Q: What does HSE06@PBE give for a film, in (0001) orientation, of Ga2O3 (around 9 Å in thickness)?
A: The ionization energy is 8.17 eV.

Task: estimate the PBE result for a (11-20)-oriented MgSnN2 surface (space group P3m1, No. 156) (5.2 Å slab).
Answer: ionization energy 5.10 eV

Q: What does r2SCAN+rVV10 give for a free-standing 2D crystal of HfZrSe4 (space group C2/m, No. 12) (2 layers thick)?
A: The ionization energy is 5.81 eV.

Task: estimate the revPBE+D3(BJ) result for a (001)-oriented Ruddlesden-Popper Ba2PbO4 surface (space group I4/mmm, No. 139) (20.1 Å slab).
Answer: ionization energy 3.77 eV